Computed values

At the harmonic transition-state theory on RPBE//rev-vdW-DF2 level, Mo(PF2)2(PF3)(ads) → Mo(PF2)(PF3)(ads) + PF2(ads) on Mo(110) (remark: further bonds break past the saddle) shows a log10 of the reverse rate coefficient in s⁻¹ per surface site at 300 °C, for unit coverages of the reacting species of 5.4.